DFT results

hcp Ru(0001) / 4 atomic planes of bcc Mo(110) / hcp Ru(0001) junction, films in order from the bottom, supercell of 15/14/15 surface cells, strained ≤ 1.8% to match, close-packed rows of each film at 11° then 11° to those of the film below; PBEsol + Landauer transport (remark: the same calculation in r2SCAN missed its lab check on sharp joins of pure metals; an idealized interface); specific resistance: 1.33 fΩ m²; mean reflection coefficient for electrons: 68.7 %; specific Landauer conductance (per unit area): 0.5182 ×10¹⁵ S/m²
Σ51 (117)[1-10] symmetric tilt grain boundary in fcc Ir; LAK + Landauer transport (remark: the same calculation in r2SCAN missed its lab check); specific resistance: 0.635 fΩ m²; mean reflection coefficient for electrons: 55.9 %; specific Landauer conductance (per unit area): 0.8802 ×10¹⁵ S/m²